Simulation summary

crystal	symmetry	case	theory	result	expt.
face-centered cubic Sn	-	-	MACE-MPA-0 (machine-learned potential)	relative energy ΔE (β-Sn structure = 0) 19.05 meV per atom	-
L10 NiFe	P4/mmm	-	WC	DOS near EF (about ±0.2 eV) 0.647 states/eV per atom; average band velocity magnitude at EF 4.544 10⁵ m/s; spin polarization near EF -28.05 %; largest atomic spin magnetic moment 2.515 μ_B	Fe0.5Ni0.5 (alloy, Fm-3m): ordered moment 2.54 μB (single crystal, for Fe, 300 K, disordered, neutron scattering)
WTiO4	Cmmm	-2% biaxial strain in the (010) plane	r²SCAN	DOS near EF (about ±0.2 eV) 0.561 states/eV per atom	-
tetragonal BaPbHf2O6	P4/mmm, #123	-2% (001) biaxial strain	DFT-LDA	V/N 13.2 Å^3/atom	-